First-principles data

Within r²SCAN shifted to the HSE06 gap, monoclinic Ag<sub>2</sub>As<sub>2</sub>O<sub>7</sub> (C2/m) is found to have a static refractive index n(0) of 2.36, an ion-clamped dielectric constant of 5.58, an index of refraction at 589 nm of 3.46, a long-wavelength Δn of 0.913, a birefringence at a wavelength of 589 nm of 2.602 and a direct optical absorption onset E<sub>onset</sub> at 1 μm⁻¹ of 2.18 eV.

orthorhombic LaRhSe<sub>3</sub> (Pnma) was studied in r²SCAN shifted to the HSE06 gap, where its static refractive index n(0) equals 3.95, its ion-clamped dielectric constant equals 15.6, its index of refraction at 589 nm equals 3.61, its long-wavelength Δn equals 0.600, its birefringence at a wavelength of 589 nm equals 0.390 and its direct optical absorption onset E<sub>onset</sub> at 1 μm⁻¹ equals 1.01 eV.

Measurements on KAlO2 (Pbca) find a refractive index of 1.603 (at 589 nm). KAlO2 (Pbca) was studied in r²SCAN shifted to the HSE06 gap, where its static refractive index n(0) equals 1.59, its ion-clamped dielectric constant equals 2.53, its index of refraction at 589 nm equals 1.60, its long-wavelength Δn equals 0.000, its birefringence at a wavelength of 589 nm equals 0.000 and its Abbe number (ν<sub>d</sub>) equals 63.

Within r²SCAN shifted to the HSE06 gap, Cs3ReH8 (I-42m) is found to have a static refractive index n(0) of 1.86, an ion-clamped dielectric constant of 3.46, an index of refraction at 589 nm of 1.92, a long-wavelength Δn of 0.033, a birefringence at a wavelength of 589 nm of 0.052 and an Abbe number (ν<sub>d</sub>) of 16.

monoclinic NiPd<sub>2</sub>F<sub>8</sub> (C2/m) was studied in r²SCAN+U shifted to the HSE06 gap, where its static refractive index n(0) equals 2.11, its ion-clamped dielectric constant equals 4.43, its index of refraction at 589 nm equals 2.40, its long-wavelength Δn equals 0.427, its birefringence at a wavelength of 589 nm equals 0.900 and its direct optical absorption onset E<sub>onset</sub> at 1 μm⁻¹ equals 2.64 eV.

orthorhombic CsNaPtP<sub>2</sub> (Cmcm) was studied in r²SCAN+rVV10 shifted to the HSE06 gap, where its static refractive index n(0) equals 3.11, its ion-clamped dielectric constant equals 9.68, its index of refraction at 589 nm equals 3.79, its long-wavelength Δn equals 1.013, its birefringence at a wavelength of 589 nm equals 1.047 and its direct optical absorption onset E<sub>onset</sub> at 1 μm⁻¹ equals 1.16 eV.

monoclinic Ba<sub>3</sub>Ca<sub>2</sub>Ge<sub>2</sub>N<sub>6</sub> (C2/c) was studied in r²SCAN shifted to the HSE06 gap, where its static refractive index n(0) equals 2.30, its ion-clamped dielectric constant equals 5.28, its index of refraction at 589 nm equals 2.42, its long-wavelength Δn equals 0.031, its birefringence at a wavelength of 589 nm equals 0.037 and its Abbe number (ν<sub>d</sub>) equals 13.

monoclinic Bi<sub>4</sub>B<sub>6</sub>O<sub>15</sub> (C2/c) was studied in r²SCAN shifted to the HSE06 gap + spin-orbit coupling, where its static refractive index n(0) equals 2.18, its ion-clamped dielectric constant equals 4.74, its index of refraction at 589 nm equals 2.25, its long-wavelength Δn equals 0.015, its birefringence at a wavelength of 589 nm equals 0.018 and its Abbe number (ν<sub>d</sub>) equals 21.

Within r²SCAN+U shifted to the HSE06 gap, trigonal LiSnVCl<sub>6</sub> (P-31c) is found to have a static refractive index n(0) of 2.02, an ion-clamped dielectric constant of 4.08, an index of refraction at 589 nm of 2.14, a long-wavelength Δn of 0.015, a birefringence at a wavelength of 589 nm of 0.001 and a direct optical absorption onset E<sub>onset</sub> at 1 μm⁻¹ of 2.25 eV.

Within r²SCAN shifted to the HSE06 gap, rhombohedral MgTiN<sub>2</sub> (R-3m) is found to have a static refractive index n(0) of 2.96, an ion-clamped dielectric constant of 8.76, an index of refraction at 589 nm of 3.34, a long-wavelength Δn of 0.418, a birefringence at a wavelength of 589 nm of 0.626 and a direct optical absorption onset E<sub>onset</sub> at 1 μm⁻¹ of 2.56 eV.

Within r²SCAN+rVV10 shifted to the HSE06 gap, trigonal TlYGeBr<sub>6</sub> (P312) is found to have a static refractive index n(0) of 2.07, an ion-clamped dielectric constant of 4.28, an index of refraction at 589 nm of 2.16, a long-wavelength Δn of 0.031, a birefringence at a wavelength of 589 nm of 0.040 and an Abbe number (ν<sub>d</sub>) of 15.

Within r²SCAN shifted to the HSE06 gap, monoclinic KB<sub>4</sub>O<sub>6</sub>F (Cc) is found to have a static refractive index n(0) of 1.50, an ion-clamped dielectric constant of 2.24, an index of refraction at 589 nm of 1.51, a long-wavelength Δn of 0.104, a birefringence at a wavelength of 589 nm of 0.107 and an Abbe number (ν<sub>d</sub>) of 87.

LiAg2Br3 (Cc) was studied in r²SCAN+rVV10 shifted to the HSE06 gap, where its static refractive index n(0) equals 1.87, its ion-clamped dielectric constant equals 3.50, its index of refraction at 589 nm equals 1.92, its long-wavelength Δn equals 0.017, its birefringence at a wavelength of 589 nm equals 0.020 and its Abbe number (ν<sub>d</sub>) equals 21.

Within r²SCAN+rVV10 shifted to the HSE06 gap, monoclinic Rb<sub>2</sub>LaYSe<sub>4</sub> (P2/m) is found to have a static refractive index n(0) of 2.24, an ion-clamped dielectric constant of 5.03, an index of refraction at 589 nm of 2.39, a long-wavelength Δn of 0.111, a birefringence at a wavelength of 589 nm of 0.152 and an Abbe number (ν<sub>d</sub>) of 11.

orthorhombic Rb<sub>3</sub>AlP<sub>2</sub> (Ibam) was studied in r²SCAN+rVV10 shifted to the HSE06 gap, where its static refractive index n(0) equals 2.40, its ion-clamped dielectric constant equals 5.77, its index of refraction at 589 nm equals 2.86, its long-wavelength Δn equals 0.110, its birefringence at a wavelength of 589 nm equals 0.275 and its direct optical absorption onset E<sub>onset</sub> at 1 μm⁻¹ equals 1.81 eV.

monoclinic CuGaOS (P2<sub>1</sub>/c) was studied in r²SCAN shifted to the HSE06 gap, where its static refractive index n(0) equals 2.34, its ion-clamped dielectric constant equals 5.50, its index of refraction at 589 nm equals 2.46, its long-wavelength Δn equals 0.201, its birefringence at a wavelength of 589 nm equals 0.632 and its direct optical absorption onset E<sub>onset</sub> at 1 μm⁻¹ equals 1.37 eV.

Cs2HgWCl6 (R-3m) was studied in r²SCAN+U+rVV10 shifted to the HSE06 gap, where its static refractive index n(0) equals 1.85, its ion-clamped dielectric constant equals 3.41, its index of refraction at 589 nm equals 1.83, its long-wavelength Δn equals 0.015, its birefringence at a wavelength of 589 nm equals 0.039 and its direct optical absorption onset E<sub>onset</sub> at 1 μm⁻¹ equals 1.74 eV.

Within r²SCAN+rVV10 shifted to the HSE06 gap, trigonal RbKThCl<sub>6</sub> (P-31c) is found to have a static refractive index n(0) of 1.59, an ion-clamped dielectric constant of 2.52, an index of refraction at 589 nm of 1.60, a long-wavelength Δn of 0.015, a birefringence at a wavelength of 589 nm of 0.016 and an Abbe number (ν<sub>d</sub>) of 47.

Within r²SCAN shifted to the HSE06 gap, orthorhombic AgRhSnS<sub>4</sub> (Imma) is found to have a static refractive index n(0) of 3.05, an ion-clamped dielectric constant of 9.32, an index of refraction at 589 nm of 3.77, a long-wavelength Δn of 0.050, a birefringence at a wavelength of 589 nm of 0.200 and a direct optical absorption onset E<sub>onset</sub> at 1 μm⁻¹ of 2.03 eV.

Within r²SCAN shifted to the HSE06 gap, orthorhombic RbMgInO<sub>3</sub> (Cmcm) is found to have a static refractive index n(0) of 1.80, an ion-clamped dielectric constant of 3.23, an index of refraction at 589 nm of 1.83, a long-wavelength Δn of 0.009, a birefringence at a wavelength of 589 nm of 0.010 and an Abbe number (ν<sub>d</sub>) of 30.

Na2MnSnSe4 (I-4) was studied in r²SCAN+rVV10 shifted to the HSE06 gap, where its static refractive index n(0) equals 2.29, its ion-clamped dielectric constant equals 5.24, its index of refraction at 589 nm equals 2.53, its long-wavelength Δn equals 0.098, its birefringence at a wavelength of 589 nm equals 0.048 and its direct optical absorption onset E<sub>onset</sub> at 1 μm⁻¹ equals 2.28 eV.

freieslebenite (AgPbSbS<sub>3</sub>) was studied in r²SCAN shifted to the HSE06 gap, where its static refractive index n(0) equals 3.00, its ion-clamped dielectric constant equals 9.01, its index of refraction at 589 nm equals 3.55, its long-wavelength Δn equals 0.135, its birefringence at a wavelength of 589 nm equals 0.241 and its direct optical absorption onset E<sub>onset</sub> at 1 μm⁻¹ equals 2.17 eV.

Within r²SCAN shifted to the HSE06 gap, trigonal Ba<sub>3</sub>Sr<sub>2</sub>Ca<sub>4</sub>Mg<sub>3</sub>Si<sub>6</sub>O<sub>24</sub> (P3) is found to have a static refractive index n(0) of 1.74, an ion-clamped dielectric constant of 3.04, an index of refraction at 589 nm of 1.76, a long-wavelength Δn of 0.031, a birefringence at a wavelength of 589 nm of 0.032 and an Abbe number (ν<sub>d</sub>) of 61.

monoclinic Bi<sub>2</sub>WO<sub>4</sub>(TeO<sub>3</sub>)<sub>2</sub> (C2/c) was studied in r²SCAN shifted to the HSE06 gap + spin-orbit coupling, where its static refractive index n(0) equals 2.32, its ion-clamped dielectric constant equals 5.38, its index of refraction at 589 nm equals 2.42, its long-wavelength Δn equals 0.062, its birefringence at a wavelength of 589 nm equals 0.073 and its Abbe number (ν<sub>d</sub>) equals 17.

Within r²SCAN shifted to the HSE06 gap, monoclinic CsSb<sub>2</sub>O<sub>4</sub>(PO<sub>4</sub>) (C2/m) is found to have a static refractive index n(0) of 1.68, an ion-clamped dielectric constant of 2.82, an index of refraction at 589 nm of 1.70, a long-wavelength Δn of 0.031, a birefringence at a wavelength of 589 nm of 0.034 and an Abbe number (ν<sub>d</sub>) of 48.

Within r²SCAN+U shifted to the HSE06 gap, monoclinic Cu<sub>2</sub>NiO<sub>4</sub> (C2/c) is found to have a static refractive index n(0) of 3.08, an ion-clamped dielectric constant of 9.51, an index of refraction at 589 nm of 3.90, a long-wavelength Δn of 0.606, a birefringence at a wavelength of 589 nm of 1.205 and a direct optical absorption onset E<sub>onset</sub> at 1 μm⁻¹ of 1.69 eV.

Within r²SCAN+rVV10 shifted to the HSE06 gap, NbV3O10 (P-4m2) is found to have a static refractive index n(0) of 2.27, an ion-clamped dielectric constant of 5.16, an index of refraction at 589 nm of 2.39, a long-wavelength Δn of 0.172, a birefringence at a wavelength of 589 nm of 0.234 and a direct optical absorption onset E<sub>onset</sub> at 1 μm⁻¹ of 3.08 eV.

Within r²SCAN shifted to the HSE06 gap, orthorhombic AgScF<sub>5</sub> (Immm) is found to have a static refractive index n(0) of 1.60, an ion-clamped dielectric constant of 2.57, an index of refraction at 589 nm of 1.66, a long-wavelength Δn of 0.176, a birefringence at a wavelength of 589 nm of 0.243 and an Abbe number (ν<sub>d</sub>) of 9.7.

Within r²SCAN+rVV10 shifted to the HSE06 gap, tetragonal NaCd<sub>2</sub>AlSe<sub>4</sub> (I-42m) is found to have a static refractive index n(0) of 2.29, an ion-clamped dielectric constant of 5.26, an index of refraction at 589 nm of 2.46, a long-wavelength Δn of 0.033, a birefringence at a wavelength of 589 nm of 0.011 and a direct optical absorption onset E<sub>onset</sub> at 1 μm⁻¹ of 2.50 eV.

triclinic C<sub>16</sub>H<sub>24</sub>N<sub>6</sub>O<sub>22</sub> (P-1) was studied in r²SCAN+rVV10 shifted to the HSE06 gap, where its static refractive index n(0) equals 1.69, its ion-clamped dielectric constant equals 2.87, its index of refraction at 589 nm equals 1.73, its long-wavelength Δn equals 0.263, its birefringence at a wavelength of 589 nm equals 0.293 and its Abbe number (ν<sub>d</sub>) equals 27.

Within r²SCAN+rVV10 shifted to the HSE06 gap, RuNaH2Cl8 (C2/m, monoclinic) is found to have a static refractive index n(0) of 2.15, an ion-clamped dielectric constant of 4.61, an index of refraction at 589 nm of 2.86, a long-wavelength Δn of 0.122, a birefringence at a wavelength of 589 nm of 0.571 and a direct optical absorption onset E<sub>onset</sub> at 1 μm⁻¹ of 1.76 eV.

CdRhNpO6 (P-31c) was studied in r²SCAN shifted to the HSE06 gap, where its static refractive index n(0) equals 2.80, its ion-clamped dielectric constant equals 7.83, its index of refraction at 589 nm equals 2.20, its long-wavelength Δn equals 0.568, its birefringence at a wavelength of 589 nm equals 1.277 and its direct optical absorption onset E<sub>onset</sub> at 1 μm⁻¹ equals 1.38 eV.